{"formula": "one W adatom on W(110) with substitutional In at x = 0.25 in the first atomic layer", "xc": "DFT (PBEsol)", "remark": "the same calculation in r2SCAN+rVV10 missed its lab check on metal adatoms; the adatom is metastable, as it's lower once it enters or rearranges the surface; the added element's arrangement is assumed", "adatom adsorption energy, E_ads = E(slab+atom) − E(slab) − E(atom) [eV]": -7.247}
{"formula": "single adsorbed palladium atom on bare (0001)-oriented theta-TaN terminated by its tantalum plane", "xc": "RPBE", "remark": "the same calculation in r2SCAN+rVV10 missed its lab check on metal adatoms", "adatom adsorption energy, E_ads = E(slab+atom) − E(slab) − E(atom) [eV]": -4.337}
{"formula": "adsorbed Co monomer on Si(100)-(2×1) with one H at each end of every surface dimer", "xc": "r2SCAN+rVV10", "remark": "this method missed its lab check on metal adatoms; it lies within the top layers, so is no ordinary adatom", "adatom adsorption energy, E_ads = E(slab+atom) − E(slab) − E(atom) [eV]": -3.490}
{"formula": "single adatom of Ru on Cu(100) with one quarter of its top-layer sites taken by Ga", "xc": "r2SCAN+rVV10", "remark": "this method missed its lab check on metal adatoms; the added element's arrangement is assumed", "adatom adsorption energy, E_ads = E(slab+atom) − E(slab) − E(atom) [eV]": -4.053}
{"formula": "a single Ru adatom on Ta(110) with Cu in a quarter of its top layer", "xc": "r2SCAN+rVV10", "remark": "this method missed its lab check on metal adatoms; the added element's arrangement is assumed", "adatom adsorption energy, E_ads = E(slab+atom) − E(slab) − E(atom) [eV]": -6.551}
{"formula": "C adatom on Ru(0001)", "xc": "r2SCAN+rVV10", "remark": "not checked against measurements", "adatom adsorption energy, E_ads = E(slab+atom) − E(slab) − E(atom) [eV]": -7.716}
{"formula": "single Pt adatom on a WSe2 monolayer", "xc": "rev-vdW-DF2", "remark": "the same calculation in r2SCAN+rVV10 missed its lab check on metal adatoms", "adatom adsorption energy, E_ads = E(slab+atom) − E(slab) − E(atom) [eV]": -2.673}
{"formula": "lone manganese adatom on otherwise adsorbate-free β-Mo2N(001)", "xc": "RPBE", "remark": "the same calculation in r2SCAN+rVV10 missed its lab check on metal adatoms", "adatom adsorption energy, E_ads = E(slab+atom) − E(slab) − E(atom) [eV]": -2.266}
{"formula": "adsorbed Al monomer on clean W2N(001) in the tetragonal β-Mo2N-type phase", "xc": "r2SCAN+rVV10", "remark": "this method missed its lab check on metal adatoms; the slab's magnetism may be an artefact; the surface is metastable, as it has a lower form", "adatom adsorption energy, E_ads = E(slab+atom) − E(slab) − E(atom) [eV]": -4.506}
{"formula": "single Cu adatom on a pseudomorphic monolayer Cu film on Mo(110)", "xc": "r2SCAN+rVV10", "remark": "this method missed its lab check on metal adatoms; it's partly embedded in the top layer; the added element's arrangement is assumed", "adatom adsorption energy, E_ads = E(slab+atom) − E(slab) − E(atom) [eV]": -3.546}
{"formula": "single platinum adatom on bare TiN(111) ending in Ti", "xc": "r2SCAN+rVV10", "remark": "this method missed its lab check on metal adatoms; the program warned about an electronic state; the slab's magnetism may be an artefact", "adatom adsorption energy, E_ads = E(slab+atom) − E(slab) − E(atom) [eV]": -7.127}
{"formula": "single rhodium adatom on a bare TiC(100) surface", "xc": "r2SCAN+rVV10", "remark": "this method missed its lab check on metal adatoms", "adatom adsorption energy, E_ads = E(slab+atom) − E(slab) − E(atom) [eV]": -4.131}
{"formula": "a single Ir adatom on Ir(111) with Zn in a quarter of its top layer", "xc": "r2SCAN+rVV10", "remark": "this method missed its lab check on metal adatoms; the program warned about an electronic state; the added element's arrangement is assumed", "adatom adsorption energy, E_ads = E(slab+atom) − E(slab) − E(atom) [eV]": -5.941}
{"formula": "single Rh adatom on diamond(111), with one H on each top C atom", "xc": "HSE06+D3(BJ)//r2SCAN+rVV10", "remark": "the same calculation in r2SCAN+rVV10 missed its lab check on metal adatoms; it has partly or wholly broken a bond of the surface", "adatom adsorption energy, E_ads = E(slab+atom) − E(slab) − E(atom) [eV]": -1.192}
{"formula": "single Ir adatom on fcc Co(111)", "xc": "RPBE", "remark": "the same calculation in r2SCAN+rVV10 missed its lab check on metal adatoms", "adatom adsorption energy, E_ads = E(slab+atom) − E(slab) − E(atom) [eV]": -5.087}
{"formula": "a single Ir adatom on bare InAs(110)", "xc": "DFT (PBEsol)", "remark": "the same calculation in r2SCAN+rVV10 missed its lab check on metal adatoms; the adatom is metastable, as it's lower once it enters or rearranges the surface; it lies within the top layers, so is no ordinary adatom", "adatom adsorption energy, E_ads = E(slab+atom) − E(slab) − E(atom) [eV]": -5.989}